When LaCuPt$_4$ in Cmmm is calculated with DFT (PBE) (remark: doubtful: it includes the strain energy of another functional's geometry), the mixing energy relative to LaCu$_5$ and LaPt$_5$ in the P6/mmm structure is -66.81 meV per atom.